DFT results

- RbSn(SO4)2 (P-3): r2SCAN energy above the hull (EAH) 67 meV atom⁻¹, crystal binding energy relative to isolated atoms 4.31 eV/atom, crystallographic density Dx 3.55 g cm⁻³, DFT+SOC formation energy -1.583 eV/atom